## Al(C2H5)2(EtCp) adsorbed on Al-terminated Ni2Al3(10-11)
rev-vdW-DF2 results
remark: an adsorbate's ring lies on the surface, and has nearly left its metal
shortest bond from adsorbate Al to surface Al: 2.67 Å
shortest bond from adsorbate C to surface Al: 2.07 Å
longest Al-C bond length within the adsorbate: 2.38 Å
longest C-C bond length within the adsorbate: 1.57 Å